Calculated properties

Q: What does GGA-PBE give for cubic rhenium trioxide (under biaxial strain of +2.4% in the (001) plane)?
A: The mean magnitude of the group velocity on the Fermi surface is 8.321 10⁵ m/s, the ΔE vs. the undeformed cell is 30.29 meV atom⁻¹ and the mean in-plane stress (negative in compression) is 14.08 GPa.

Q: What does WC give for hcp magnesium (external pressure of 2 GPa)?
A: The mean magnitude of the group velocity on the Fermi surface is 10.28 10⁵ m/s.